Simulation summary

InGa2SbAs2 (Cm) by MS2 (remark: doubtful: it includes the strain energy of another functional's geometry) → formation energy -0.23 eV atom⁻¹